AM05 predicts that neutral antisite In on the Ru sublattice in RuIn2 in P4/mmm, #123 (24-atom cell, In-rich growth conditions) (remark: doubtful: it includes the strain energy of another functional's geometry) has a defect formation enthalpy ΔH_f of 1.57 eV.

DFT-r2SCAN gives Co substituting for Ru in Ru2PtGa3 in P4/mmm (1 in 8) a lattice constant a of 3.036 Å, a c lattice constant of 8.922 Å, a mean dopant–neighbour distance over the 8 closest atoms of 2.566 Å and a ΔV_atom/V_atom of -0.966 %.

r2SCAN+SOC predicts that the (110) surface of CaHf4Zn5 in P4/mmm (9.4 Å film) (remark: doubtful: it includes the strain energy of another functional's geometry) has a surface energy σ of 1.53 J/m^2.

DFT-r2SCAN gives a neutral Fe monovacancy in TiMnFePt in F-43m, #216 (32-atom supercell) (remark: doubtful) an electronic DOS in a window of about ±0.4 eV centered on the Fermi energy of 0.494 states/eV per atom, a degree of spin polarisation around E_F of 15.62 %, a total spin moment m_s of the cell of 38.06 μ_B and a max. atomic spin moment m_s of 3.706 μ_B.